Computed values

Crystal; Symmetry; Case; Method; Remark; ²⁷Al CQ [MHz]; net spin within the atom's Voronoi cell [electrons]
α-Al2O3; R-3c; C on Al's site next to N on O's site, charge +1, spin 1/2, about C1 symmetry, nucleus: Al with 5 O at 1.76 to 2.06 Å and 1 N at 2.13 Å, 2.13 Å from the atom with the most spin; r²SCAN on HSE06 geometries; this charge is never the stable one; -6.17; -0.004